First-principles data

tetragonal Ba<sub>2</sub>AuScO<sub>4</sub> (space group P4/mmm) by r²SCAN → Ba 5p orbital occupancy per atom 5.9, band center ε_5p − E<sub>VBM</sub> of occupied Ba states -11.32 eV, Au 5d orbital occupancy per atom 9.4, band center ε_5d − E<sub>VBM</sub> of occupied Au states -3.28 eV, Sc 3d orbital occupancy per atom 1.3, band center ε_3d − E<sub>VBM</sub> of occupied Sc states -2.49 eV
trigonal TlCaAsCl<sub>6</sub> (space group P312) by r²SCAN+rVV10 → Tl 6s orbital occupancy per atom 2.0, band center ε_6s − E<sub>VBM</sub> of occupied Tl states -3.18 eV, Tl 6p orbital occupancy per atom 0.7, As 4s orbital occupancy per atom 2.0, band center ε_4s − E<sub>VBM</sub> of occupied As states -9.40 eV, As 4p orbital occupancy per atom 2.2
FeRuBr6 (space group Cm) by r²SCAN+U+rVV10 → Fe 3d orbital occupancy per atom 6.1, band center ε_3d − E<sub>VBM</sub> of occupied Fe states -5.66 eV, Ru 4d orbital occupancy per atom 6.7, band center ε_4d − E<sub>VBM</sub> of occupied Ru states -2.90 eV, Br 4p orbital occupancy per atom 5.3, band center ε_4p − E<sub>VBM</sub> of occupied Br states -2.73 eV
Ge2TeSe (space group R-3m) by r²SCAN → Ge 4s orbital occupancy per atom 1.9, band center ε_4s − E<sub>VBM</sub> of occupied Ge states -7.70 eV, Ge 4p orbital occupancy per atom 2.0, Te 5s orbital occupancy per atom 1.7, band center ε_5s − E<sub>VBM</sub> of occupied Te states -11.74 eV, Te 5p orbital occupancy per atom 4.1
tetragonal SrGaAlTe<sub>4</sub> (space group P4/nbm) by r²SCAN+rVV10 → Te 5p orbital occupancy per atom 4.6, band center ε_5p − E<sub>VBM</sub> of occupied Te states -1.89 eV
orthorhombic Ti<sub>5</sub>VNi<sub>4</sub> (space group Pmma) by r²SCAN → Ti 3d orbital occupancy per atom 3.0, normalized first moment of the occupied Ti 3d projected density of states about E<sub>F</sub> -1.97 eV, V 3d orbital occupancy per atom 3.9, normalized first moment of the occupied V 3d projected density of states about E<sub>F</sub> -1.60 eV, Ni 3d orbital occupancy per atom 8.8, normalized first moment of the occupied Ni 3d projected density of states about E<sub>F</sub> -2.49 eV
tetragonal HfTi<sub>2</sub>Ag (space group P4/mmm) by r²SCAN → Hf 5d orbital occupancy per atom 3.2, normalized first moment of the occupied Hf 5d projected density of states about E<sub>F</sub> -1.52 eV, Ti 3d orbital occupancy per atom 2.9, normalized first moment of the occupied Ti 3d projected density of states about E<sub>F</sub> -1.10 eV, Ag 4d orbital occupancy per atom 9.7, normalized first moment of the occupied Ag 4d projected density of states about E<sub>F</sub> -5.30 eV
FrTaTeO6 (space group P312) by r²SCAN → Ta 5d orbital occupancy per atom 2.3, band center ε_5d − E<sub>VBM</sub> of occupied Ta states -3.34 eV, Te 5s orbital occupancy per atom 0.7, band center ε_5s − E<sub>VBM</sub> of occupied Te states -8.91 eV, Te 5p orbital occupancy per atom 1.2, band center ε_5p − E<sub>VBM</sub> of occupied Te states -5.07 eV
trigonal Rb<sub>3</sub>CuMn<sub>2</sub>Br<sub>9</sub> (space group P-3m1) by r²SCAN+U+rVV10 → Br 4p orbital occupancy per atom 5.6, normalized first moment of the occupied Br 4p projected density of states about E<sub>F</sub> -2.46 eV
orthorhombic NiPd<sub>3</sub>Ga<sub>2</sub> (space group Ibam) by r²SCAN → Ga 4p orbital occupancy per atom 2.1, normalized first moment of the occupied Ga 4p projected density of states about E<sub>F</sub> -3.52 eV
tetragonal CaPdAs (space group I4<sub>1</sub>md) by r²SCAN → Pd 4d orbital occupancy per atom 9.4, normalized first moment of the occupied Pd 4d projected density of states about E<sub>F</sub> -3.25 eV, As 4s orbital occupancy per atom 1.7, normalized first moment of the occupied As 4s projected density of states about E<sub>F</sub> -11.19 eV, As 4p orbital occupancy per atom 4.2, normalized first moment of the occupied As 4p projected density of states about E<sub>F</sub> -2.95 eV
cubic ScRhZnGa (space group F-43m) by r²SCAN → Ga 4s orbital occupancy per atom 1.2, normalized first moment of the occupied Ga 4s projected density of states about E<sub>F</sub> -6.93 eV, Ga 4p orbital occupancy per atom 2.6, normalized first moment of the occupied Ga 4p projected density of states about E<sub>F</sub> -2.92 eV